DFT results

DFT (PBE) run on Ti2CN (P4/mmm) (remark: doubtful: it includes the strain energy of another functional's geometry) finished: E_mix (ref. TiN and TiC, both Fm3̄m) = -35.77 meV/atom